DFT results

InCl3 on H-covered Ru(0001) (θ_H = 1 ML, fcc hollows), associative (non-dissociative) adsorption at 0.99 nm⁻² by r2SCAN+rVV10 (remark: not checked against measurements; counts from the monomer, though the vapour can be largely dimers) → adsorption energy, defined as E(adsorbate/surface) − E(surface) − E(free adsorbate) -1.06 eV
SiH2(NMe2)2 adsorbed on Ir(111), with a quarter layer of O in fcc hollows (2×2), coverage 0.98 per nm², intact by rev-vdW-DF2 (remark: not checked against measurements; at best metastable, as a reacted form is lower in r2SCAN+rVV10) → adsorption energy, defined as E(adsorbate/surface) − E(surface) − E(free adsorbate) -1.55 eV